| compound | space group | case | method | remark | result |
|---|---|---|---|---|---|
| PbSn<sub>2</sub>Si | I-42d | +1% uniaxial strain along [110] | DFT-r2SCAN | - | average DOS within approximately ±0.2 eV of the Fermi level 0.046 states/eV per atom; E<sub>strain</sub> 0.681 meV atom⁻¹; uniaxial stress (+ tensile, − compressive) 0.666 GPa |
| Ca2Co3Au | R-3m | +2% biaxial strain in the (10-10) plane, other dimensions held | DFT-HSE06 | - | average DOS within approximately ±0.2 eV of the Fermi level 0.269 states/eV per atom; spin polarisation of the electronic states near the Fermi level -0.20 %; largest atomic spin magnetic moment 1.930 μB; E<sub>strain</sub> 6.665 meV atom⁻¹; average in-plane stress (σ<sub>xx</sub> + σ<sub>yy</sub>)/2 (tensile > 0) 2.548 GPa |
| Cu<sub>4</sub>TiAgPt<sub>4</sub> | Pmmm | -4.5% biaxial strain in the (100) plane, other dimensions held | DFT-PBEsol | - | average DOS within approximately ±0.2 eV of the Fermi level 0.467 states/eV per atom; E<sub>strain</sub> 92.43 meV atom⁻¹; average in-plane stress (σ<sub>xx</sub> + σ<sub>yy</sub>)/2 (tensile > 0) -27.09 GPa |
| Ni<sub>2</sub>PtCoFe<sub>2</sub> | P4mm | -0.8% biaxial strain in the (110) plane | PBEsol+SOC | - | average DOS within approximately ±0.2 eV of the Fermi level 1.006 states/eV per atom; largest atomic spin magnetic moment 2.693 μB; magnitude of the largest atomic orbital magnetic moment 0.071 μB |
| Sc4Ru3In | P4/mmm | - | HSE12s | - | average DOS within approximately ±0.2 eV of the Fermi level 0.443 states/eV per atom |
| Ru | R-3m | - | SOGGA | - | average DOS within approximately ±0.2 eV of the Fermi level 0.832 states/eV per atom; Fermi velocity averaged over the Fermi surface 5.540 10⁵ m/s |
| Ca2RhNiZn | Imm2 | at 9 GPa | DFT (LDA) | - | average DOS within approximately ±0.2 eV of the Fermi level 0.409 states/eV per atom |
| SnGa<sub>2</sub>In | Fm-3m | - | DFT-r2SCAN | doubtful | average DOS within approximately ±0.2 eV of the Fermi level 0.375 states/eV per atom |
| Pt<sub>4</sub>SiGe<sub>3</sub> | Pmm2 | on the lattice of Sn4SiGe3 | DFT-r2SCAN | - | average DOS within approximately ±0.2 eV of the Fermi level 0.901 states/eV per atom |
| CoGe2 | Fm-3m | on the lattice of CoSi2 | DFT-r2SCAN | - | average DOS within approximately ±0.2 eV of the Fermi level 0.352 states/eV per atom; Fermi velocity averaged over the Fermi surface 7.721 10⁵ m/s; largest atomic spin magnetic moment 0.000 μB |
| CuRh2Zn | I-4m2 | - | DFT-PBEsol | - | average DOS within approximately ±0.2 eV of the Fermi level 1.230 states/eV per atom; Fermi velocity averaged over the Fermi surface 1.929 10⁵ m/s; spin polarisation of the electronic states near the Fermi level -4.30 %; G<sub>H</sub> 64.94 GPa; polycrystalline Young's modulus (Hill) 176.5 GPa; elastic constant C<sub>11</sub> 252.8 GPa |
| W<sub>3</sub>Ti | P2/m | - | DFT-HSE06 | - | average DOS within approximately ±0.2 eV of the Fermi level 0.655 states/eV per atom; Fermi velocity averaged over the Fermi surface 4.726 10⁵ m/s |
| Pt3Au2 | P-3m1 | +3% biaxial strain in the (11-20) plane | DFT-r2SCAN | - | average DOS within approximately ±0.2 eV of the Fermi level 0.839 states/eV per atom; E<sub>strain</sub> 25.19 meV atom⁻¹; average in-plane stress (σ<sub>xx</sub> + σ<sub>yy</sub>)/2 (tensile > 0) 8.509 GPa |
| Ti2AgCuGa2 | P-6m2 | at 12 GPa | DFT-PBEsol | - | average DOS within approximately ±0.2 eV of the Fermi level 0.783 states/eV per atom |
| CuRhMo<sub>2</sub> | Pmmm | on the lattice of Mo2RhPt | GAM | - | average DOS within approximately ±0.2 eV of the Fermi level 0.772 states/eV per atom; Fermi velocity averaged over the Fermi surface 3.852 10⁵ m/s |
| MgLu2IrO6 | R-3 | - | MS-B86bl | - | average DOS within approximately ±0.2 eV of the Fermi level 0.485 states/eV per atom; spin polarisation of the electronic states near the Fermi level -73.78 %; largest atomic spin magnetic moment 0.601 μB |